Calculated properties

K2NaGdCl6 [I4/m] / r2SCAN+rVV10 (remark: the magnetic order is undecided) / net spin moment 0.70 μB/atom
Cr3F8 [No. 6] / r2SCAN+U / net spin moment 0.00 μB/atom
Li5NO [No. 187] / r²SCAN / net spin moment 0.00 μB/atom
NaLiPdH4 [Pmmm] / HSE / net spin moment 0.00 μB/atom